Simulation summary

[PET-MAD-S 1.6 (machine-learned potential)] Bi1 La1 Na2 Te4 in P2/m, #10: bulk modulus = 32 GPa
[PBEsol] Cs1 F1 I1 in I4/mmm, #139: mean electron effective mass = 0.86 electron masses
[HSE06] Ti2TaGe2Si4 in C222: volume = 14.6 Å³ per atom
[r²SCAN+rVV10] hexagonal boron nitride, +1.5% [0001]/[11̄00] shear strain: energy relative to the unstrained cell = 0.036 meV/atom, shear stress = 0.091 GPa
[AM05] C1 Rh1 W2 in P6₃/mmc, #194: density of states within about 0.2 eV of the Fermi level = 0.600 states/eV per atom
[PET-OMAD-S (machine-learned potential)] IrAl5 in Pmmm, +2.4% biaxial strain in the (010) plane, other dimensions held: lowest optical phonon at the zone centre (negative if imaginary) = 96.79 cm⁻¹
[r²SCAN+D3(BJ)] Ag1 Ge2 Li3 O6 in P2₁, #4: computed band gap = 1.80 eV
[OFR2] L12 Ni₃Fe in Pm3̄m, #221, under uniaxial strain of -3% in the [110] direction: net magnetic moment = 1.22 μB per atom [experimental value: unstrained Ni3Fe (Cu3Au type, Pm-3m): saturation moment per atom 1.2 μB (ordered, approximate)]
[SevenNet-0 (machine-learned potential)] Ge1 I6 Sb1 Tl1 in P312, #149: volume = 45.8 Å³ per atom
[r2SCAN] ordered Mg₀.₅Cd₀.₅Se₀.₇₅S₀.₂₅ in P1, #1: volume = 25.9 Å³ per atom
[vdW-DF-C09] SrCO3 in Imm2 (remark: doubtful): hole mass (harmonic mean over directions) = 3.785 m_e
[MACE-MPA-0 (machine-learned potential)] ordered SrTi₀.₅Zr₀.₅O₃ in C2/m, #12: shear modulus (Hill average) = 75.27 GPa, Young's modulus (Hill average) = 194.9 GPa, Poisson's ratio (Hill average) = 0.295, longitudinal speed of sound in a polycrystal = 7.109 km/s, transverse speed of sound in a polycrystal = 3.836 km/s, elastic Debye temperature = 537.8 K
[PET-MAD-S 1.6 (machine-learned potential)] ordered Nb₀.₅Ta₀.₅Mo₂ in Cmmm, #65: bulk modulus = 174 GPa
[BEEF-vdW] CdNbIr2 in P4/mmm (remark: without LO-TO splitting): highest zone-center phonon frequency = 216 cm⁻¹
[vdW-DF3-opt2] Ag1 Li1 Te1 in P6̄m2, #187 (remark: without LO-TO splitting): highest zone-center phonon frequency = 165 cm⁻¹
[PET-OMat-S (machine-learned potential)] NbPt in P2/m (remark: without LO-TO splitting): highest zone-center phonon frequency = 219 cm⁻¹
[revTPSS] Li1 Rh1 Sn1 Zr1 in F4̄3m, #216: mean electron effective mass = 2.57 electron masses
[PBEsol] RhPtAl2 in I4/mmm: elastic Debye temperature = 399.0 K
[HSE06+D3] As1 F2 O6 P1 Ti1 in P3m1, #156 (remark: doubtful: two programs disagree under rVV10): lattice constant c = 6.032 Å
[r2SCAN] Pd1 Sb1 Sr1 in P6₃/mmc, #194: resistivity from phonons at 300 K (in the basal plane) = 22.59 μΩ cm, resistivity from phonons at 300 K (along c) = 367.5 μΩ cm, electron-phonon coupling constant λ = 0.501, electrons' mean free path at 300 K = 5.643 nm
[r2SCAN] Ba1 Ge2 Mg2 in I4/mmm, #139 (remark: doubtful): resistivity at 300 K = 66.0 μΩ cm
[r2SCAN] Co1 In1 Ru1 Sc1 in F4̄3m, #216: formation energy = -0.23 eV per atom
[PBEsol] C1 Na1 P1 in Cc, #9: shear modulus (Hill average) = 6.35 GPa, Young's modulus (Hill average) = 15.17 GPa, highest zone-centre vibration of the computed cell = 1188 cm⁻¹, Poisson's ratio (Hill average) = 0.194, longitudinal speed of sound in a polycrystal = 3.095 km/s, transverse speed of sound in a polycrystal = 1.907 km/s
[r2SCAN] Cl2 F1 Rb1 in P4/mmm, #123 (remark: doubtful): hole mass (harmonic mean over directions) = 2.369 m_e